First-principles data

| formula | system | functional | distance from the Sc centre to the nearest ligand Cl atom [Å] | largest Sc–Cl separation between centre and ligand [Å] | distance from the Sc centre to the nearest ligand C atom [Å] | largest Sc–C separation between centre and ligand [Å] | smallest C2H4-Sc-Cl angle [degrees] | largest C2H4-Sc-Cl angle [degrees] |
|---|---|---|---|---|---|---|---|---|
| gaseous ScCl3(C2H4)⁻ | doublet, anion of: trichloro(ethylene)scandium | ωB97X-D3(BJ) | 2.385 | 2.397 | 2.330 | 2.375 | 105 | 112 |